| Crystal | Case | Method | Remark | Bader charge of O (ground state) [e] | Bader charge of O (with the core hole, counting its charge) [e] |
|---|---|---|---|---|---|
| silanol-terminated SiO2 (α-cristobalite, (101) face) with 4.9 single ≡Si–OH sites per nm² | surface O atom (bonded to Si, and to W of the adsorbate; 0.1 Å above the adsorbate-free surface's top heavy atom) beside the adsorbed product of the step O-WF5* + BEt3 → O-WEtF4* + BEt2F (earlier: WF6 binds at O-H and loses F as HF), coverage = 0.61/nm2 | r2SCAN on r2SCAN+rVV10 geometries | the product may have lower forms | -1.28 | -0.78 |